First-principles data

Ga-N bond breaking by H2O in the water-solvated Ga(OH)2(H2O)-NHGa(OH)2(H2O) cluster model of GaN, 3 extra explicit H2O, pure water, hydrolysis reaction / ωB97M-V/SMD//B3LYP-D4 (remark: this method missed its lab check; includes the metal's uptake of water; the metal may hold too few waters; forms with a further bridge, which can be much lower, were left out) / ΔG of the reactant complex vs. separated reactants (25 °C): -7.3 kJ/mol / relative Gibbs free energy of the Ga–N cleavage TS at 25 °C (separated reactants = 0): 53.2 kJ/mol / free energy of the product complex with respect to the isolated reactants at 25 °C: -23.1 kJ/mol
the aqueous oxidation of the Ge-H bond of GeH3-H by peracetic acid, 3 further explicit waters, etchant at 1 mol/L, one-step oxidation / PBE0-D3(BJ)/SMD//B3LYP-D4 (remark: this method missed its lab check) / ΔG of the reactant complex vs. separated reactants (25 °C): 20.4 kJ/mol / relative free energy of the TS (Ge-H and O-O cleavage with Ge-O and H-O formation, separated reactants = 0, 25 °C): 105.0 kJ/mol / free energy of the product complex with respect to the isolated reactants at 25 °C: -339.9 kJ/mol
aqueous cleavage of the B-N bond of B(OH)2-NHB(NH2)2 (a cluster model of boron nitride) by OH⁻, 3 additional explicit water molecules, 1 M etchant, associative mechanism / ωB97M-V/SMD//B3LYP-D4 (remark: this method missed its lab check) / ΔG of the reactant complex vs. separated reactants (25 °C): 3.0 kJ/mol / free energy of TS1 (B–O formation with H transfer) relative to the isolated reactants at 25 °C: 62.3 kJ/mol / relative free energy ΔG of the adduct IM1 at 25 °C (separated reactants taken as zero): 22.5 kJ/mol / TS2 free energy referenced to the free reactants (H-transfer step, T = 25 °C): 40.5 kJ/mol / Gibbs free energy change from the separated reactants to the second intermediate, an adduct, at 25 °C: 25.4 kJ/mol / Gibbs energy ΔG of the B–N bond-breaking transition state TS3 at 25 °C referenced to infinitely separated reactants: 35.8 kJ/mol
wet-etch step in which aqueous F⁻ breaks the Si-H bond on silicon (modeled as the cluster SiH(SiH3)2-H), 4 additional explicit water molecules, 1 M etchant, associative mechanism / DLPNO-CCSD(T)/CBS//B3LYP-D4 plus ωB97M-V/SMD solvation (remark: this method missed its lab check) / ΔG of the reactant complex vs. separated reactants (25 °C): 31.3 kJ/mol / activation free energy from the separated reactants to the first transition state (Si–F bond formation) at 25 °C: 79.2 kJ/mol / ΔG(separated reactants → intermediate adduct) at 25 °C: 62.9 kJ/mol / ΔG(TS2, Si–H cleavage + H transfer) vs. separated reactants at 25 °C: 123.2 kJ/mol / free energy of the product complex with respect to the isolated reactants at 25 °C: 2.2 kJ/mol
the aqueous cleavage of the Si-O bond of Si(OH)3-OB(OH)2 (a cluster model of borosilicate glass) by water, 3 further explicit waters, in pure water, associative path / ωB97M-V/C-PCM//B3LYP-D4 (remark: this method missed its lab check) / ΔG of the reactant complex vs. separated reactants (25 °C): 12.2 kJ/mol / relative free energy ΔG of the adduct IM1 at 25 °C (separated reactants taken as zero): 48.2 kJ/mol / TS2 free energy vs. free reactants (2 H transfers, 25 °C): 84.3 kJ/mol / Gibbs free energy change from the separated reactants to the second intermediate, an adduct, at 25 °C: 81.9 kJ/mol / free energy of the product complex with respect to the isolated reactants at 25 °C: 15.8 kJ/mol
Si–Si oxidation by HO2⁻(aq) in silicon modeled as the Si(OH)3-SiH3 cluster, extra explicit H2O: 4, etchant: 1 mol/L, reaction type: multistep oxidation / PBE0-D3(BJ)/SMD//B3LYP-D4 (remark: this method missed its lab check) / ΔG of the reactant complex vs. separated reactants (25 °C): -20.3 kJ/mol / activation free energy from the separated reactants to the first transition state (Si–O bond formation) at 25 °C: 26.8 kJ/mol / ΔG(separated reactants → intermediate adduct) at 25 °C: 2.8 kJ/mol / relative Gibbs energy of TS2 at 25 °C (forming Si-O, breaking Si-Si and O-O, transferring H, separated reactants = 0): 21.0 kJ/mol / free energy of the product complex with respect to the isolated reactants at 25 °C: -545.5 kJ/mol
Si–Ge oxidation reaction between HO2⁻ and the SiH2(OH)–GeH3 molecular cluster model of SiGe in aqueous solution, extra explicit H2O: 3, etchant: 1 mol/L, reaction type: multistep oxidation / PBE0-D3(BJ)/SMD//B3LYP-D4 (remark: this method missed its lab check) / ΔG of the reactant complex vs. separated reactants (25 °C): -17.0 kJ/mol / activation free energy from the separated reactants to the first transition state (Si–O bond formation) at 25 °C: 23.9 kJ/mol / ΔG(separated reactants → intermediate adduct) at 25 °C: -1.4 kJ/mol / TS2 free energy at 25 °C referenced to infinitely separated reactants (Ge-O bond making, Si-Ge and O-O bond breaking, H transfer): 7.2 kJ/mol / free energy of the product complex with respect to the isolated reactants at 25 °C: -440.1 kJ/mol
the aqueous cleavage of the Si-O bond of Si(OSiH3)F2-OSiH3 (a cluster model of SiO2) by H3PO4, 3 further explicit waters, etchant at 1 mol/L, associative path / DLPNO-CCSD(T)/CBS//B3LYP-D4 plus ωB97M-V/SMD solvation (remark: this method missed its lab check) / ΔG of the reactant complex vs. separated reactants (25 °C): 35.0 kJ/mol / relative free energy ΔG of the adduct IM1 at 25 °C (separated reactants taken as zero): 54.0 kJ/mol / Gibbs free energy change from the separated reactants to the second intermediate, an adduct, at 25 °C: 67.6 kJ/mol / Gibbs energy ΔG of the Si–O bond-breaking transition state TS3 at 25 °C referenced to infinitely separated reactants: 71.8 kJ/mol / free energy of the product complex with respect to the isolated reactants at 25 °C: 57.0 kJ/mol
reaction in water of the OH⁻ anion with the silicon nitride model compound Si(NHSiH3)F2-NHSiH3 to break the Si–N bond, 3 additional explicit water molecules, 1 M etchant, associative mechanism / r²SCAN-D4/SMD//B3LYP-D4 (remark: this method missed its lab check) / ΔG of the reactant complex vs. separated reactants (25 °C): 24.6 kJ/mol / free energy of TS1 (Si–O formation with H transfer) relative to the isolated reactants at 25 °C: 36.5 kJ/mol / relative free energy ΔG of the adduct IM1 at 25 °C (separated reactants taken as zero): -49.4 kJ/mol / TS2 free energy referenced to the free reactants (H-transfer step, T = 25 °C): -6.0 kJ/mol / Gibbs free energy change from the separated reactants to the second intermediate, an adduct, at 25 °C: -6.9 kJ/mol / free energy of the product complex with respect to the isolated reactants at 25 °C: -72.6 kJ/mol
aqueous-phase rupture of the Si–Ge linkage in Si(GeH3)(OH)2-GeH3, a cluster mimicking SiGe, by HF2⁻ in the presence of NH4⁺, 3 extra explicit H2O, [preassociated etchant] = 1 M, associative mechanism / ωB97M-V/C-PCM//B3LYP-D4 (remark: this method missed its lab check) / ΔG of the reactant complex vs. separated reactants (25 °C): 16.9 kJ/mol / activation free energy from the separated reactants to the first transition state (Si–F bond formation) at 25 °C: 48.7 kJ/mol / relative free energy ΔG of the adduct IM1 at 25 °C (separated reactants taken as zero): 34.5 kJ/mol / G_rel(TS2) at 25 °C (Si–Ge bond rupture, isolated reactants = 0): 38.0 kJ/mol / Gibbs free energy of the second intermediate (bond cleaved, new group on the central atom) relative to the separated reactants at 25 °C: 22.6 kJ/mol / Gibbs energy ΔG of transition state 3 (involving 3 hydrogen transfers) at 25 °C referenced to the reactants at infinite separation: 31.3 kJ/mol
attack of aqueous HF on Si(GeH3)F2–H (molecular model of SiGe) with Si–H bond rupture, 3 additional explicit water molecules, 1 M etchant, associative mechanism / LC-ωPBE-D3(BJ)/SMD//B3LYP-D4 (remark: this method missed its lab check) / ΔG of the reactant complex vs. separated reactants (25 °C): 29.7 kJ/mol / ΔG(separated reactants → intermediate adduct) at 25 °C: 15.6 kJ/mol / ΔG(TS2, Si–H cleavage + H transfer) vs. separated reactants at 25 °C: 60.6 kJ/mol / free energy of the product complex with respect to the isolated reactants at 25 °C: -68.1 kJ/mol
the aqueous cleavage of the Ga-O bond of Ga(OH)2(H2O)-OGa(OH)2(H2O) (a cluster model of Ga2O3) by H2SO4, 3 further explicit waters, etchant at 1 mol/L, its parts already together, a path on which the metal first binds the new group / PBE0-D3(BJ)/SMD//B3LYP-D4 (remark: this method missed its lab check; includes the metal's uptake of water; the metal may hold too few waters; forms with a further bridge, which can be much lower, were left out) / ΔG of the reactant complex vs. separated reactants (25 °C): -40.5 kJ/mol / activation free energy from the separated reactants to the first transition state (Ga–O bond formation) at 25 °C: -14.7 kJ/mol / ΔG of the intermediate vs. separated reactants (bond intact, new ligand other than H2O on the metal, 25 °C): -59.2 kJ/mol / G_rel(TS2) at 25 °C (Ga–O bond rupture, isolated reactants = 0): -3.0 kJ/mol / free energy of the product complex with respect to the isolated reactants at 25 °C: -38.6 kJ/mol